Task: estimate the HSE06, with r²SCAN's spin-orbit correction result for tetragonal CaCeP₂ in No. 141 (wavelength: 850, thickness: 1500, diameter: 20, bias: 2, gap: HSE06, bands: hse06).
Answer: calculated photodiode band gap 0.93 eV